K2Ag2PuS4 (C2/m) was studied in r2SCAN, where its b-axis hole effective mass equals 0.74 m_e and its hole effective mass along a equals 5.8 m_e. Within r²SCAN+rVV10, Na2SmYTe4 (P2/m) is found to have a hole effective mass along a of 0.39 m_e, a b-axis hole effective mass of 0.40 m_e and an effective hole mass along the ab-plane normal of 2.2 m_e. Within r2SCAN, LiGd4AuO8 (Cmmm) is found to have a hole effective mass along the c axis of 1.6 m_e and a hole effective mass along a of 1.7 m_e. CaMo2O4 (Cmcm) was studied in r²SCAN+U, where its hole effective mass along the c axis equals 2.5 m_e, its hole effective mass along a equals 6.3 m_e and its b-axis hole effective mass equals 20 m_e. Li2HgGeSe4 (I-42m) was studied in r²SCAN+rVV10, where its basal-plane hole effective mass equals 0.93 m_e and its hole effective mass along the c axis equals 1.0 m_e. Within r2SCAN, In2S3 (I41/amd) is found to have a basal-plane hole effective mass of 1.1 m_e. Within r²SCAN+rVV10, NaSr2SbBr8 (P2/m) is found to have a m* of holes at 11° from the normal to (001) of 0.83 m_e, a hole effective mass at 11 degrees from the crystallographic a direction of 2.0 m_e and a b-axis hole effective mass of 3.0 m_e. Within r²SCAN+rVV10, Cs2RbPbBr5 (Immm) is found to have a hole effective mass along a of 0.21 m_e and a b-axis hole effective mass of 1.7 m_e.